DFT results

| crystal | symmetry | system | theory | valence band maximum below the vacuum level [eV] |
|---|---|---|---|---|
| Rb2Pb(SeO4)2 | R-3m | (10-11) surface, ending in half a plane of Pb over Rb, from the bulk band edges | HSE06 | 6.58 |